Calculated properties

Calculations on triclinic Y2Ga2I5Cl3 (space group P1) with optB86b-vdW (remark: doubtful: it includes the strain energy of another functional's geometry) yield an alloy formation enthalpy from the C2/m parent compounds YGaI4 and YGaCl4 of 9.331 meV/atom.